Calculated properties

r2SCAN+rVV10 run on LaYSe2 (R-3m) finished: width of the hyperbolic region = 0.00 eV, mean imaginary dielectric constant ε₂ due to interband transitions at wavelengths of 800 to 2500 nm = 4.9
r²SCAN run on Mg4Pt3 (R-3m) finished: width of the hyperbolic region = 0.00 eV, mean imaginary dielectric constant ε₂ due to interband transitions at wavelengths of 800 to 2500 nm = 43
r²SCAN run on Sc2AgSn3 (C2/c) finished: width of the hyperbolic region = 0.00 eV, mean imaginary dielectric constant ε₂ due to interband transitions at wavelengths of 800 to 2500 nm = 46
r²SCAN run on La2MgAg3 (P-3m1) finished: width of the hyperbolic region = 0.00 eV, mean imaginary dielectric constant ε₂ due to interband transitions at wavelengths of 800 to 2500 nm = 37
r²SCAN run on La4AgGa3 (P4/mmm) finished: width of the hyperbolic region = 0.00 eV, mean imaginary dielectric constant ε₂ due to interband transitions at wavelengths of 800 to 2500 nm = 41
r²SCAN run on Ag3Zn8 (C2/m) finished: width of the hyperbolic region = 0.00 eV, mean imaginary dielectric constant ε₂ due to interband transitions at wavelengths of 800 to 2500 nm = 47
r²SCAN run on Ti3SnO (Cmcm) finished: width of the hyperbolic region = 0.00 eV, mean imaginary dielectric constant ε₂ due to interband transitions at wavelengths of 800 to 2500 nm = 37
r²SCAN run on Sr2AgGe (P21/m) finished: width of the hyperbolic region = 0.03 eV, mean imaginary dielectric constant ε₂ due to interband transitions at wavelengths of 800 to 2500 nm = 14